1. Sb adatom on a freestanding 2H-WSe2 monolayer: r2SCAN+rVV10 (remark: not checked against measurements) binding energy of the free neutral atom to the sheet (positive if bound) 0.25 eV